1. bare Mo(110) vs. AlN(0001) with every outermost Al atom capped, NH2:NH3 = 3:1, initial uptake of MoCl5 after the inhibitor butylphosphonic acid (100 Pa; a layer with a one-molecule gap in each cell wherever it stays), precursor partial pressure 10 Pa: transition-state theory on optB88-vdW//r2SCAN+rVV10 (no better than guessing on published processes) (remark: r2SCAN+rVV10 missed its lab check on sticking probabilities; first steps on ideal surfaces, not a film's selectivity; this approach missed its lab check on selectivity) decadic logarithm of the uptake rate ratio r(Mo(110))/r(AlN) at 250 °C 2.9